First-principles data

| compound | symmetry | functional | G_VRH [GPa] | Hill Young's modulus EH [GPa] | elastic tensor component C11 [GPa] | elastic tensor component C12 [GPa] | elastic tensor component C13 [GPa] | elastic tensor component C33 [GPa] |
|---|---|---|---|---|---|---|---|---|
| Nb₂Zr₂C₃ (niobium zirconium carbide) | No. 160 | PET-OMAD-S (machine-learned potential) | 79.33 | 208.3 | 350.6 | 103.1 | 110.5 | 322.4 |